First-principles data

Compound & Theory & Ga-Br distance (new bond, first product) [Å] & MBO of the newly formed Ga–Br bond in product 1 & q_Ga (Hirshfeld, product 1) [e] & Newly formed H–F bond distance in product 2 [Å] & Mayer's bond order for the new hydrogen-fluorine bond in the second-listed product \\
\hline
GaF$_3$ + HBr → GaBrF$_2$ + HF (gas-phase protonolysis) & ωB97X-D3(BJ) & 2.23 & 1.21 & 0.68 & 0.93 & 0.97 \\